crystal & space group & case & theory & remark & result \\
\hline
perovskite SrTiO3 with 1 Al for Ti and 1 interstitial H in 4 formula units & - & lowest arrangement found, stress-free, space group P1, pseudocubic axes a ≤ b ≤ c, single domain at 0 K and fixed strain & r2SCAN+rVV10 with PBEsol's Born charges and ε∞ & this method missed its lab check; a very soft mode makes the permittivity uncertain along one axis; the cell is polar, so this may be a frozen ferroelectric's response; omits the quantum motion that keeps real SrTiO3 non-polar & mean static permittivity 165; static permittivity along a 47.7; static permittivity along b 381; static permittivity along c 66.3 \\
initially bare Ag(111), after adsorbing 13.9 Cl per nm² & - & reaction 1/2 Cl2(g) → Cl(surface), 0.86 nm² cell & RPBE//r2SCAN+rVV10 & r2SCAN+rVV10 missed its lab check; a rebuilt layer, which a real surface needn't reach & mean reaction energy (from zero up to this coverage) -0.91 eV; mean reaction energy (from 10.4 per nm² up to this coverage) -0.84 eV \\
dissociative electron ionisation of an isolated BCl(OH) molecule into B(OH)⁺, atomic chlorine and 2 outgoing electrons & - & - & r2SCAN-D4//ωB97X-D3(BJ) & not checked against measurements & thermochemical threshold energy at 0 K 12.89 eV \\
cation-deficient wurtzite AlN with 2.08% of cation sites vacant to compensate Hf on 6.25% of cation sites & - & (0001) film, +2% biaxial strain, one Al44Hf3N48 SQS & DFT-LDA & not checked against measurements & lattice constant a 3.185 Å; lattice constant c 4.882 Å \\
ferroelectric orthorhombic HfO2 & - & W_Hf, most stable geometry for each charge state & HSE & the supercell may bias an open shell's anisotropy; not checked against measurements & change in formation energy at a hydrostatic volume change of -1.5% (charge +1, Fermi level at the valence band top) -98 meV; change in formation energy at a hydrostatic volume change of +1.5% (charge +1, Fermi level at the valence band top) 84 meV; change in formation energy at -2% biaxial strain in the (001) plane (charge +1, Fermi level at the valence band top) -170 meV; change in formation energy at -1% strain under uniaxial stress along [100] (charge +1, Fermi level at the valence band top) -6 meV; change in formation energy at +1% strain under uniaxial stress along [100] (charge +1, Fermi level at the valence band top) -1 meV \\
the reaction Rh(acac)* + O* → Rh* + CH3C(O)2CHC(CH3)O* on Rh(111) & - & acac: acetylacetonate & optB88-vdW//rev-vdW-DF2 & this method puts whole depositions too far uphill & reaction energy (each species adsorbed separately) 1.10 eV \\
gaseous Zr(iPr)(OMe)3 & - & name: isopropyltrimethoxozirconium & ωB97M-V without VV10//ωB97X-D3(BJ) & - & dipole moment 1.81 D \\
perovskite SrTiO3:La,Al (1 La_Sr + 1 Al_Ti per 4 f.u.) & - & lowest arrangement found, (111) film at +2% biaxial strain, space group P1, pseudocubic axes a ≤ b ≤ c & DFT-LDA & not checked against measurements; functionals disagree on how polar it is; for one orientation of the dopants; omits the quantum motion that keeps real SrTiO3 non-polar; includes local shifts around the defects & mean polar displacement of Ti along a 0.001 Å; mean polar displacement of Ti along b 0.020 Å; mean polar displacement of Ti along c 0.005 Å \\
interstitial O in amorphous In-Ga-Zn oxide (In:Ga:Zn = 1:3:6) & - & at a site where it rests at charge 0 as a peroxide ion, with O bonded to Ga at 1.92 Å, Zn at 2.13 Å, Zn at 2.19 Å, and O bonded to Zn at 2.08 Å, Ga at 2.08 Å & HSE06 (relaxed in HSE06) & a learned potential made the glass; not checked against measurements, and a related check on crystals missed; the RPA puts such levels lower in energy; one site in one model; includes a lasting rearrangement of the glass & transition level below conduction band (0/-2) 1.33 eV \\
α-Al2O3 & R-3c & N on O's site next to N on O's site, charge +2, spin 1, about C1 symmetry, nucleus: N with 1 N at 1.28 Å and 3 Al at 2.01 to 2.12 Å, part of the defect, 1.28 Å from the atom with the most spin & r2SCAN on HSE06 geometries & - & quadrupole coupling eQVzz/h of ¹⁴N -1.69 MHz; net spin on the atom (in its Voronoi cell) 0.780 electrons \\
alpha-quartz SiO2 & P3221 & Y on Si's site, in its lowest form at each charge & HSEsol & the supercell may bias an open shell's anisotropy; not checked against measurements & lowest principal value of the elastic dipole (positive if it expands the crystal) (charge 0) -4.0 eV; middle principal value of the elastic dipole (positive if it expands the crystal) (charge 0) 2.9 eV; highest principal value of the elastic dipole (positive if it expands the crystal) (charge 0) 12.7 eV \\
N on O's site in amorphous In-Zn oxide (In:Zn = 5:1) & - & at an O site originally bonded to Zn at 1.93 Å, In at 2.10 Å, In at 2.14 Å & r²SCAN & a learned potential made the glass; not checked against measurements, and a related check on crystals missed; the RPA puts such levels lower in energy; one site in one model; in a larger cell the conduction band may take its electrons & transition level below conduction band (+1/-1) -0.18 eV \\